First-principles data

Within RPBE//rev-vdW-DF2, the reaction Al(C2H5)(acac)* → Al(acac)* + C2H5* on Al-terminated NiAl(100) (acac: acetylacetonate) (remark: the barrier may be far too high, as the top wasn't joined to the reactant; no saddle, as the path falls straight to the products) is found to have a top of the proposed energy profile, referenced to the adsorbed reactant of 1.30 eV.